Computed values

crystal  system  functional  remark  result
reaction Cu(Me-amd)* → Cu(CH3NC(CH2)NCH3)* + H* on Al/Cu-terminated θ-CuAl2(101)  Me-amd: N,N'-dimethylacetamidinate  optB88-vdW//rev-vdW-DF2  this method puts whole depositions too far uphill  reaction energy (each species adsorbed separately) 0.63 eV
corundum (aluminum(III) oxide)  Cd substituting for Al, charge +1, spin 1, about C3 symmetry, nucleus: O with 4 Al at 1.86 to 1.98 Å, 2.6 Å from the atom with the most spin, mean of 3 alike  r²SCAN on HSE06 geometries  -  quadrupole coupling eQVzz/h of ¹⁷O 1.75 MHz; net spin on the atom (in its Voronoi cell) 0.043 electrons